First-principles data

Formula & Case & Functional & Remark & Result \\
\hline
O-deficient site (V_O) with 2 F added, close to the a-Al$_{2}$O$_{3}$/a-InGaZnO$_{4}$ interface & 5.1 Å into the a-Al$_{2}$O$_{3}$ from interface 1 & HSE06 hybrid DFT & one site in one model & net spin moment (charge state 0) 0.00 μB \\
one Al atom on free-standing pristine graphene, at 6% biaxial tension & - & r²SCAN+rVV10 & not checked against measurements & barrier to pass through the sheet from where it lands 5.49 eV \\
gaseous MoCpCl & name: chloro(cyclopentadienyl)molybdenum & ωB97M-V//ωB97X-D3(BJ) & - & ground-state spin multiplicity 3 \\
substitutional F at a site 5.4 Å below the Cu(100) surface & - & RPBE on rescaled rev-vdW-DF2 geometries & the same calculation in rev-vdW-DF2 missed its lab check on pure metals & substitution energy (F taken from gaseous HF minus ½ H2, Cu returned to solid Cu) 2.10 eV \\
Ni(tmeda)Cl2 adsorbed on Ni(111) & tmeda: tetramethylethylenediamine & rev-vdW-DF2 & this method missed its lab check on binding energies; some starts fell apart, so it may be short-lived & harmonic free energy of adsorption at 10 Pa (200 °C) -0.94 eV; harmonic free energy of adsorption at 10 Pa (300 °C) -0.69 eV; harmonic free energy of adsorption at 10 Pa (400 °C) -0.43 eV \\
model SiOCH: methylated a-SiO$_{2}$, 2.8 Si-CH$_{3}$ nm⁻², 1.4 OH nm⁻² & pentakis(dimethylamido)tantalum adsorbed on a full inhibitor layer of bis(dimethylamino)dimethylsilane (bound by SiMe2(NMe2)2 + H* → SiC4H12N* + C2H7N; 0.7 per nm²), supercell area of 1.45 nm² & rev-vdW-DF2//r²SCAN+rVV10 & not checked against measurements; one patch of a glass that a learned potential made; the slab may have a lower form & molecular adsorption energy (negative if bound) -0.66 eV \\
H transfer from adsorbed CH$_{2}$OH to the Ni/Si-terminated NiSi(010) surface (unit cell with b < a < c) to give HCHO* and H* & - & optB88-vdW//rev-vdW-DF2 & the same calculation in rev-vdW-DF2 missed its lab check & activation barrier from the adsorbed reactant 0.35 eV \\
low-density amorphous InGaZnO$_{4}$ (5.53 g/cm³) & O atom (neighbours Zn at 1.87 Å (which has 4 O), Zn at 1.99 Å (5 O), In at 2.02 Å (5 O); 3.66 Å from the defect) at an O vacancy holding one H (charge -1; as H on metal; the missing O was bonded to 1 Ga and 2 Zn; nearest metals Zn at 1.8 Å, Zn at 2.5 Å, Ga at 2.7 Å, Zn at 3.4 Å and Ga at 3.8 Å) & r2SCAN meta-GGA & such values missed their lab check; a learned potential made the glass; metals trap two of the electrons, and in HSE06 such forms are almost never as stable as charge +1; the sign means little, as η is near 1 & quadrupole coupling C_Q of ¹⁷O -3.38 MHz; field-gradient asymmetry η 0.92 \\
an isolated pair of neutral Li and Tc atoms & lowest electronic state found & scalar-relativistic r²SCAN & - & highest occupied orbital energy (0.8 Å apart) -5.11 eV; highest occupied orbital energy (0.9 Å apart) -4.87 eV; highest occupied orbital energy (1 Å apart) -4.62 eV; highest occupied orbital energy (1.1 Å apart) -4.39 eV; highest occupied orbital energy (1.2 Å apart) -4.18 eV; highest occupied orbital energy (1.3 Å apart) -4.03 eV \\
the gas-phase dissociative ionization e⁻ + SiH3(NHtBu) → SiH3⁺ + NHtBu + 2 e⁻ & - & PBE0-D3(BJ)//ωB97X-D3(BJ) & not checked against measurements & thermochemical threshold energy at 0 K 12.13 eV \\
β-Si$_{3}$N$_{4}$(10-10) with mixed NH$_{2}$ (4.5 per nm²) and NH (4.5 per nm²) termination & reaction NH2* + HCOOH → O2CH* + NH3 (surface group's replacement), surface supercell of 1.32 nm² & transition-state theory on HSE06-D3(BJ)//r²SCAN+rVV10 & not checked against measurements; a barrierless path may exist & log10 of the rate constant of crossing the barrier in s⁻¹ (from the adsorbed state, 400 °C) 3.6 \\
free-standing (100) slab of monoclinic (P21/c) ZrO$_{2}$ with 6 cation layers & H$_{2}$O adsorbed on both faces, 2 per 28 Å² on each & one-shot HSE06 on r²SCAN+rVV10 orbitals and geometries & not checked against measurements; sensitive to the arrangement of H & change in ionisation energy from the bare film (from the bulk band edge, mean of both faces) -0.99 eV \\
SiH3(NMe2) adsorbed on bare W(110) & intact molecule, surface coverage 0.88 nm^-2 & rev-vdW-DF2 & - & shortest bond from adsorbate Si to surface W 2.56 Å \\
gas-phase reaction Al(N(CH3)2)2Cl → Al(N(CH3)2)Cl + N(CH3)2 & - & ωB97M(2)//PBE0-D3(BJ) & not checked against measurements & reaction enthalpy at 298 K 383.9 kJ/mol \\
α-Al$_{2}$O$_{3}$ & aluminum self-interstitial, charge 0, spin 1/2, about C3 symmetry, nucleus: O with 3 Al at 1.75 to 1.80 Å, 2.94 Å from the atom with the most spin, mean of 3 alike & r²SCAN on HSE06 geometries & the state is in doubt & net spin on the atom (in its Voronoi cell) 0.050 electrons \\
the reaction CCCC* → CCC* + C* on Si-terminated C54-TiSi2(111) & - & harmonic transition-state theory on r²SCAN+rVV10//rev-vdW-DF2 & the same calculation in rev-vdW-DF2 missed its lab check on barriers; the surface itself rearranges & log10 of the forward rate constant in s⁻¹ (200 °C) 1.7; log10 of the forward rate constant in s⁻¹ (300 °C) 3.7; log10 of the forward rate constant in s⁻¹ (400 °C) 5.2; log10 of the backward rate constant in s⁻¹ (300 °C, per site at unit coverages) -0.8 \\